DFT results

At the binary-encounter-Bethe (BEB) theory on Hartree-Fock orbitals with an ωB97M-V threshold level, gaseous nBuOH (name: 1-butanol) (remark: not checked against measurements) shows a total electron-impact ionization cross section at 100 eV of 12.2 Å², a total electron-impact ionization cross section at 200 eV of 9.88 Å², a total electron-impact ionization cross section at 500 eV of 5.87 Å² and a total electron-impact ionization cross section at 1000 eV of 3.58 Å².
At the binary-encounter-Bethe (BEB) theory on Hartree-Fock orbitals with an ωB97M-V threshold level, gaseous GeCl(OH) (name: chloro(hydroxo)germanium) (remark: not checked against measurements) shows a total electron-impact ionization cross section at 100 eV of 7.68 Å², a total electron-impact ionization cross section at 200 eV of 6.04 Å², a total electron-impact ionization cross section at 500 eV of 3.51 Å² and a total electron-impact ionization cross section at 1000 eV of 2.12 Å².
At the binary-encounter-Bethe (BEB) theory on Hartree-Fock orbitals with an ωB97M-V threshold level, gaseous InF2(NH2) (name: amidodifluoroindium) (remark: not checked against measurements) shows a total electron-impact ionization cross section at 100 eV of 7.77 Å², a total electron-impact ionization cross section at 200 eV of 7.03 Å², a total electron-impact ionization cross section at 500 eV of 4.63 Å² and a total electron-impact ionization cross section at 1000 eV of 2.95 Å².
At the binary-encounter-Bethe (BEB) theory on Hartree-Fock orbitals with an ωB97M-V threshold level, gaseous HfCl4(NHMe2) (name: tetrachloro(dimethylamine)hafnium) (remark: not checked against measurements; Hartree-Fock's electronic state may differ from DFT's) shows a total electron-impact ionization cross section at 100 eV of 22.4 Å², a total electron-impact ionization cross section at 200 eV of 17.7 Å², a total electron-impact ionization cross section at 500 eV of 10.3 Å² and a total electron-impact ionization cross section at 1000 eV of 6.23 Å².
According to binary-encounter-Bethe (BEB) theory on Hartree-Fock orbitals with an ωB97M-V threshold, gaseous SnF4(NMe3) (name: tetrafluoro(trimethylamine)tin) (remark: not checked against measurements) has a total electron-impact ionization cross section at 100 eV of 15.4 Å², a total electron-impact ionization cross section at 200 eV of 13.4 Å², a total electron-impact ionization cross section at 500 eV of 8.47 Å² and a total electron-impact ionization cross section at 1000 eV of 5.30 Å².
At the binary-encounter-Bethe (BEB) theory on Hartree-Fock orbitals with an ωB97M-V threshold level, gaseous HOCO (name: hydroxyformyl radical) (remark: not checked against measurements) shows a total electron-impact ionization cross section at 100 eV of 4.42 Å², a total electron-impact ionization cross section at 200 eV of 3.88 Å², a total electron-impact ionization cross section at 500 eV of 2.46 Å² and a total electron-impact ionization cross section at 1000 eV of 1.54 Å².
At the binary-encounter-Bethe (BEB) theory on Hartree-Fock orbitals with an ωB97M-V threshold level, gaseous WO2Br2 (name: dibromodioxotungsten) (remark: not checked against measurements; Hartree-Fock's electronic state may differ from DFT's) shows a total electron-impact ionization cross section at 100 eV of 12.5 Å², a total electron-impact ionization cross section at 200 eV of 10.2 Å², a total electron-impact ionization cross section at 500 eV of 6.09 Å² and a total electron-impact ionization cross section at 1000 eV of 3.72 Å².
According to binary-encounter-Bethe (BEB) theory on Hartree-Fock orbitals with an ωB97M-V threshold, gaseous GeH3(SiH3) (name: (silyl)germane) (remark: not checked against measurements) has a total electron-impact ionization cross section at 100 eV of 8.30 Å², a total electron-impact ionization cross section at 200 eV of 6.07 Å², a total electron-impact ionization cross section at 500 eV of 3.33 Å² and a total electron-impact ionization cross section at 1000 eV of 1.97 Å².
According to binary-encounter-Bethe (BEB) theory on Hartree-Fock orbitals with an ωB97M-V threshold, gaseous MoFCl5 (name: pentachlorofluoromolybdenum) (remark: not checked against measurements; Hartree-Fock's electronic state may differ from DFT's) has a total electron-impact ionization cross section at 100 eV of 18.4 Å², a total electron-impact ionization cross section at 200 eV of 14.8 Å², a total electron-impact ionization cross section at 500 eV of 8.75 Å² and a total electron-impact ionization cross section at 1000 eV of 5.33 Å².
According to binary-encounter-Bethe (BEB) theory on Hartree-Fock orbitals with an ωB97M-V threshold, gaseous In(NCO)3 (name: tris(isocyanato)indium) (remark: not checked against measurements) has a total electron-impact ionization cross section at 100 eV of 14.9 Å², a total electron-impact ionization cross section at 200 eV of 13.0 Å², a total electron-impact ionization cross section at 500 eV of 8.28 Å² and a total electron-impact ionization cross section at 1000 eV of 5.20 Å².
According to binary-encounter-Bethe (BEB) theory on Hartree-Fock orbitals with an ωB97M-V threshold, gaseous GeH3(iBu) (name: isobutylgermane) (remark: not checked against measurements) has a total electron-impact ionization cross section at 100 eV of 14.5 Å², a total electron-impact ionization cross section at 200 eV of 11.2 Å², a total electron-impact ionization cross section at 500 eV of 6.45 Å² and a total electron-impact ionization cross section at 1000 eV of 3.88 Å².
According to binary-encounter-Bethe (BEB) theory on Hartree-Fock orbitals with an ωB97M-V threshold, gaseous SnCl3(OEt) (name: trichloro(ethoxo)tin) (remark: not checked against measurements) has a total electron-impact ionization cross section at 100 eV of 18.1 Å², a total electron-impact ionization cross section at 200 eV of 14.3 Å², a total electron-impact ionization cross section at 500 eV of 8.32 Å² and a total electron-impact ionization cross section at 1000 eV of 5.03 Å².
At the binary-encounter-Bethe (BEB) theory on Hartree-Fock orbitals with an ωB97M-V threshold level, gaseous TaCl2Br3 (name: tribromodichlorotantalum) (remark: not checked against measurements; Hartree-Fock's electronic state may differ from DFT's) shows a total electron-impact ionization cross section at 100 eV of 19.6 Å², a total electron-impact ionization cross section at 200 eV of 15.1 Å², a total electron-impact ionization cross section at 500 eV of 8.60 Å² and a total electron-impact ionization cross section at 1000 eV of 5.15 Å².
At the binary-encounter-Bethe (BEB) theory on Hartree-Fock orbitals with an ωB97M-V threshold level, gaseous BEt2Cl (name: chlorodiethylborane) (remark: not checked against measurements) shows a total electron-impact ionization cross section at 100 eV of 15.3 Å², a total electron-impact ionization cross section at 200 eV of 12.0 Å², a total electron-impact ionization cross section at 500 eV of 6.99 Å² and a total electron-impact ionization cross section at 1000 eV of 4.22 Å².
According to binary-encounter-Bethe (BEB) theory on Hartree-Fock orbitals with an ωB97M-V threshold, gaseous B2Cl4 (name: diboron tetrachloride) (remark: not checked against measurements) has a total electron-impact ionization cross section at 100 eV of 14.4 Å², a total electron-impact ionization cross section at 200 eV of 11.2 Å², a total electron-impact ionization cross section at 500 eV of 6.46 Å² and a total electron-impact ionization cross section at 1000 eV of 3.88 Å².
At the binary-encounter-Bethe (BEB) theory on Hartree-Fock orbitals with an ωB97M-V threshold level, gaseous CFCl3 (name: trichlorofluoromethane) (remark: not checked against measurements) shows a total electron-impact ionization cross section at 100 eV of 10.8 Å², a total electron-impact ionization cross section at 200 eV of 8.77 Å², a total electron-impact ionization cross section at 500 eV of 5.23 Å² and a total electron-impact ionization cross section at 1000 eV of 3.19 Å².
At the binary-encounter-Bethe (BEB) theory on Hartree-Fock orbitals with an ωB97M-V threshold level, gaseous ScHCl2 (name: dichlorohydridoscandium) (remark: not checked against measurements; Hartree-Fock's electronic state may differ from DFT's) shows a total electron-impact ionization cross section at 100 eV of 9.58 Å², a total electron-impact ionization cross section at 200 eV of 7.43 Å², a total electron-impact ionization cross section at 500 eV of 4.29 Å² and a total electron-impact ionization cross section at 1000 eV of 2.58 Å².
At the binary-encounter-Bethe (BEB) theory on Hartree-Fock orbitals with an ωB97M-V threshold level, gaseous BCl2Br (name: bromodichloroborane) (remark: not checked against measurements) shows a total electron-impact ionization cross section at 100 eV of 10.7 Å², a total electron-impact ionization cross section at 200 eV of 8.25 Å², a total electron-impact ionization cross section at 500 eV of 4.71 Å² and a total electron-impact ionization cross section at 1000 eV of 2.82 Å².
At the binary-encounter-Bethe (BEB) theory on Hartree-Fock orbitals with an ωB97M-V threshold level, gaseous ZnHCl (name: chlorohydridozinc) (remark: not checked against measurements) shows a total electron-impact ionization cross section at 100 eV of 6.35 Å², a total electron-impact ionization cross section at 200 eV of 5.18 Å², a total electron-impact ionization cross section at 500 eV of 3.25 Å² and a total electron-impact ionization cross section at 1000 eV of 2.07 Å².
According to binary-encounter-Bethe (BEB) theory on Hartree-Fock orbitals with an ωB97M-V threshold, gaseous SbCl2(OEt) (name: dichloro(ethoxo)antimony) (remark: not checked against measurements) has a total electron-impact ionization cross section at 100 eV of 15.9 Å², a total electron-impact ionization cross section at 200 eV of 12.5 Å², a total electron-impact ionization cross section at 500 eV of 7.28 Å² and a total electron-impact ionization cross section at 1000 eV of 4.39 Å².
At the binary-encounter-Bethe (BEB) theory on Hartree-Fock orbitals with an ωB97M-V threshold level, gaseous AlCl3(PH3) (name: trichloro(phosphine)aluminium) (remark: not checked against measurements) shows a total electron-impact ionization cross section at 100 eV of 15.5 Å², a total electron-impact ionization cross section at 200 eV of 11.8 Å², a total electron-impact ionization cross section at 500 eV of 6.65 Å² and a total electron-impact ionization cross section at 1000 eV of 3.97 Å².
According to binary-encounter-Bethe (BEB) theory on Hartree-Fock orbitals with an ωB97M-V threshold, gaseous GeHF2 (name: difluorogermyl radical) (remark: not checked against measurements) has a total electron-impact ionization cross section at 100 eV of 4.96 Å², a total electron-impact ionization cross section at 200 eV of 4.33 Å², a total electron-impact ionization cross section at 500 eV of 2.75 Å² and a total electron-impact ionization cross section at 1000 eV of 1.73 Å².
At the binary-encounter-Bethe (BEB) theory on Hartree-Fock orbitals with an ωB97M-V threshold level, gaseous GeCl3(OH) (name: trichloro(hydroxy)germane) (remark: not checked against measurements) shows a total electron-impact ionization cross section at 100 eV of 12.5 Å², a total electron-impact ionization cross section at 200 eV of 9.92 Å², a total electron-impact ionization cross section at 500 eV of 5.80 Å² and a total electron-impact ionization cross section at 1000 eV of 3.50 Å².
According to binary-encounter-Bethe (BEB) theory on Hartree-Fock orbitals with an ωB97M-V threshold, gaseous B(OMe)3 (name: trimethoxyborane) (remark: not checked against measurements) has a total electron-impact ionization cross section at 100 eV of 14.1 Å², a total electron-impact ionization cross section at 200 eV of 11.8 Å², a total electron-impact ionization cross section at 500 eV of 7.18 Å² and a total electron-impact ionization cross section at 1000 eV of 4.42 Å².
At the binary-encounter-Bethe (BEB) theory on Hartree-Fock orbitals with an ωB97M-V threshold level, gaseous SeOCl2 (name: dichlorooxoselenium) (remark: not checked against measurements) shows a total electron-impact ionization cross section at 100 eV of 10.1 Å², a total electron-impact ionization cross section at 200 eV of 8.04 Å², a total electron-impact ionization cross section at 500 eV of 4.73 Å² and a total electron-impact ionization cross section at 1000 eV of 2.86 Å².
According to binary-encounter-Bethe (BEB) theory on Hartree-Fock orbitals with an ωB97M-V threshold, gaseous SiFCl2Br (name: bromodichlorofluorosilane) (remark: not checked against measurements) has a total electron-impact ionization cross section at 100 eV of 12.0 Å², a total electron-impact ionization cross section at 200 eV of 9.53 Å², a total electron-impact ionization cross section at 500 eV of 5.59 Å² and a total electron-impact ionization cross section at 1000 eV of 3.38 Å².
At the binary-encounter-Bethe (BEB) theory on Hartree-Fock orbitals with an ωB97M-V threshold level, gaseous CoOBr2 (name: dibromooxocobalt) (remark: not checked against measurements; its ionization threshold is unsure; Hartree-Fock's electronic state may differ from DFT's) shows a total electron-impact ionization cross section at 100 eV of 10.5 Å², a total electron-impact ionization cross section at 200 eV of 8.47 Å², a total electron-impact ionization cross section at 500 eV of 5.12 Å² and a total electron-impact ionization cross section at 1000 eV of 3.16 Å².
According to binary-encounter-Bethe (BEB) theory on Hartree-Fock orbitals with an ωB97M-V threshold, gaseous SnF4(SMe2) (name: (dimethyl sulfide)tetrafluorotin) (remark: not checked against measurements) has a total electron-impact ionization cross section at 100 eV of 14.2 Å², a total electron-impact ionization cross section at 200 eV of 12.3 Å², a total electron-impact ionization cross section at 500 eV of 7.72 Å² and a total electron-impact ionization cross section at 1000 eV of 4.81 Å².
According to binary-encounter-Bethe (BEB) theory on Hartree-Fock orbitals with an ωB97M-V threshold, gaseous Si(vinyl)F3 (name: trifluoro(vinyl)silane) (remark: not checked against measurements) has a total electron-impact ionization cross section at 100 eV of 8.93 Å², a total electron-impact ionization cross section at 200 eV of 7.82 Å², a total electron-impact ionization cross section at 500 eV of 4.97 Å² and a total electron-impact ionization cross section at 1000 eV of 3.12 Å².
At the binary-encounter-Bethe (BEB) theory on Hartree-Fock orbitals with an ωB97M-V threshold level, gaseous WO2(OH)(OtBu) (name: (tert-butoxo)(hydroxo)dioxotungsten) (remark: not checked against measurements; Hartree-Fock's electronic state may differ from DFT's) shows a total electron-impact ionization cross section at 100 eV of 19.0 Å², a total electron-impact ionization cross section at 200 eV of 16.0 Å², a total electron-impact ionization cross section at 500 eV of 9.80 Å² and a total electron-impact ionization cross section at 1000 eV of 6.05 Å².
According to binary-encounter-Bethe (BEB) theory on Hartree-Fock orbitals with an ωB97M-V threshold, gaseous SnCl4(NHMe2) (name: tetrachloro(dimethylamine)tin) (remark: not checked against measurements) has a total electron-impact ionization cross section at 100 eV of 22.1 Å², a total electron-impact ionization cross section at 200 eV of 17.2 Å², a total electron-impact ionization cross section at 500 eV of 9.94 Å² and a total electron-impact ionization cross section at 1000 eV of 5.98 Å².
According to binary-encounter-Bethe (BEB) theory on Hartree-Fock orbitals with an ωB97M-V threshold, gaseous RhHF2 (name: difluorohydridorhodium) (remark: not checked against measurements; Hartree-Fock's electronic state may differ from DFT's) has a total electron-impact ionization cross section at 100 eV of 6.52 Å², a total electron-impact ionization cross section at 200 eV of 5.94 Å², a total electron-impact ionization cross section at 500 eV of 3.91 Å² and a total electron-impact ionization cross section at 1000 eV of 2.49 Å².